surface reaction CH$_2$NH_ads → CH$_2$_ads + NH_ads over Mo(321) by optB88-vdW//rev-vdW-DF2 (remark: the same calculation in rev-vdW-DF2 missed its lab check) → intrinsic activation energy of the surface step, from the adsorbed reactant 0.66 eV, energy of the activated complex relative to the reactant in the gas phase -1.92 eV
C$_2$H$_6$(a) → C$_2$H$_5$(a) + H(a) on the Si-terminated (111) face of CoSi$_2$ by RPBE//rev-vdW-DF2 (remark: the reactant is unbound in this method, so this means little) → intrinsic activation energy of the surface step, from the adsorbed reactant 1.49 eV
H-transfer step from adsorbed CH$_2$CH(CH$_2$)O to the Ir(211) surface, CH$_2$CH(CH$_2$)O* → CH$_2$CH(CH)O* + H* by rev-vdW-DF2 (remark: this method missed its lab check) → intrinsic activation energy of the surface step, from the adsorbed reactant 0.78 eV
reaction Ru(PhEt)(chd)* → Ru(chd)* + PhEt* on Ru(0001) precovered with 5.0 H per nm², 1.59 nm² cell, PhEt: ethylbenzene, chd: 1,3-cyclohexadiene by r²SCAN+rVV10//rev-vdW-DF2 (remark: the same calculation in rev-vdW-DF2 missed its lab check on clean surfaces' barriers; the search may have missed a lower arrangement of the layer; the path may rise further; only an estimate, as no saddle converged) → intrinsic activation energy of the surface step, from the adsorbed reactant 1.04 eV
the reaction Mo(HBr)(NH2)* → Mo(NH2)* + HBr* on Mo/N-terminated β-Mo2N(001) by rev-vdW-DF2 (remark: this method missed its lab check) → intrinsic activation energy of the surface step, from the adsorbed reactant 0.43 eV
elementary step Ti(NH$_2$)I$_3$* → Ti(NH)I$_3$* + H* at the N/Ti-terminated (100) surface of TiN by rev-vdW-DF2 (remark: this method missed its lab check) → intrinsic activation energy of the surface step, from the adsorbed reactant 1.27 eV
the reaction CH* → C* + H* on Al/Sc-terminated Al3Sc(111) by RPBE//rev-vdW-DF2 → intrinsic activation energy of the surface step, from the adsorbed reactant 1.54 eV
the reaction SiHCl* → SiCl* + H* on Ni-terminated δ-Ni2Si(100) (axes b < a < c) by RPBE//rev-vdW-DF2 → intrinsic activation energy of the surface step, from the adsorbed reactant 0.21 eV
the reaction chain-C6* → CCCCC* + C* on Si-terminated IrSi(011) (axes b < a < c), chain-C6: a chain of bare carbon atoms by optB88-vdW//rev-vdW-DF2 (remark: the same calculation in rev-vdW-DF2 missed its lab check) → intrinsic activation energy of the surface step, from the adsorbed reactant 2.22 eV
the reaction SiBr3N(CH3)2* → SiBr2N(CH3)2* + Br* on Si-terminated tetragonal WSi2(112) by r²SCAN+rVV10//rev-vdW-DF2 (remark: the same calculation in rev-vdW-DF2 missed its lab check) → intrinsic activation energy of the surface step, from the adsorbed reactant 0.64 eV, energy of the activated complex relative to the reactant in the gas phase -0.49 eV
CH$_3$C(C)O(ads) → CH$_3$CO(ads) + C(ads) on Co(0001) by r²SCAN+rVV10//rev-vdW-DF2 (remark: the same calculation in rev-vdW-DF2 missed its lab check) → intrinsic activation energy of the surface step, from the adsorbed reactant 1.06 eV
elementary step CH$_4$* → CH$_3$* + H* at the Al/Rh-terminated (110) surface of RhAl by r²SCAN+rVV10//rev-vdW-DF2 (remark: the same calculation in rev-vdW-DF2 missed its lab check) → intrinsic activation energy of the surface step, from the adsorbed reactant 0.77 eV, energy of the activated complex relative to the reactant in the gas phase 0.62 eV
the reaction CH3C* → CH3* + C* on Si-terminated PtSi(011) (axes b < a < c) by RPBE//rev-vdW-DF2 (remark: the surface itself rearranges) → intrinsic activation energy of the surface step, from the adsorbed reactant 2.64 eV
the reaction cyclo[C(CH2CH3)(SiH)CHCHCHCH]* → cyclo[C(CH2CH3)(Si)CHCHCHCH]* + H* on Si-terminated NiSi2(111) by RPBE//rev-vdW-DF2 → intrinsic activation energy of the surface step, from the adsorbed reactant 0.79 eV
CCCCC(a) → CCCC(a) + C(a), CoAl(110), Al/Co termination by r²SCAN+rVV10//rev-vdW-DF2 (remark: the same calculation in rev-vdW-DF2 missed its lab check; the slab's lower magnetic state isn't used) → intrinsic activation energy of the surface step, from the adsorbed reactant 1.38 eV
HCO(a) → CH(a) + O(a) on the Si-terminated (110) face of Mo$_3$Si by r²SCAN+rVV10//rev-vdW-DF2 (remark: the same calculation in rev-vdW-DF2 missed its lab check) → intrinsic activation energy of the surface step, from the adsorbed reactant 0.34 eV
H elimination from cyclo[CH$_2$CH$_2$CHCHCH]* to give CpH* and H* on the Ni/Si-terminated (111) facet of NiSi by optB88-vdW//rev-vdW-DF2 (remark: the same calculation in rev-vdW-DF2 missed its lab check) → intrinsic activation energy of the surface step, from the adsorbed reactant 1.41 eV
the reaction Al(CH3)3Cl* → Al(CH3)3* + Cl* on Rh(111) by optB88-vdW//rev-vdW-DF2 (remark: the same calculation in rev-vdW-DF2 missed its lab check; a pose with a barely broken bond is lower; an earlier saddle may be higher; the saddle is mainly another motion than the bond's breaking; further bonds break past the saddle) → intrinsic activation energy of the surface step, from the adsorbed reactant 0.39 eV
SiClN(CH$_3$)$_2$* dissociation to N(CH$_3$)$_2$* + SiCl* on Si-terminated TiSi$_2$ (C54) (111) by r²SCAN+rVV10//rev-vdW-DF2 (remark: the same calculation in rev-vdW-DF2 missed its lab check) → intrinsic activation energy of the surface step, from the adsorbed reactant 0.61 eV
reaction cyclo[CH(SiI)CHCHCHCH]* → cyclo[CH(Si)CHCHCHCH]* + I* on Si-terminated TiSi(210) (axes b < c < a) by optB88-vdW//rev-vdW-DF2 (remark: the same calculation in rev-vdW-DF2 missed its lab check) → intrinsic activation energy of the surface step, from the adsorbed reactant 0.84 eV
AlH$_3$F(a) → AlH$_3$(a) + F(a) on the Al-terminated (110) face of Al$_3$Ta by optB88-vdW//rev-vdW-DF2 (remark: the same calculation in rev-vdW-DF2 missed its lab check; only an estimate, as no saddle converged) → intrinsic activation energy of the surface step, from the adsorbed reactant 0.18 eV
elementary step HfNCl$_2$* → HfNCl* + Cl* at the Hf/N-terminated (100) surface of HfN by rev-vdW-DF2 (remark: this method missed its lab check; the program warned about an electronic state) → intrinsic activation energy of the surface step, from the adsorbed reactant 1.02 eV
the reaction Ni(CO)* → Ni* + CO* on Ni(111) by r²SCAN+rVV10//rev-vdW-DF2 (remark: the same calculation in rev-vdW-DF2 missed its lab check; the saddle has no imaginary mode on a rigid slab) → intrinsic activation energy of the surface step, from the adsorbed reactant 0.16 eV
Ru(CO)$_3$* dissociation to Ru(CO)$_2$* + CO* over the Ru/Si-terminated CsCl-type RuSi(110) slab by RPBE//rev-vdW-DF2 → intrinsic activation energy of the surface step, from the adsorbed reactant 0.46 eV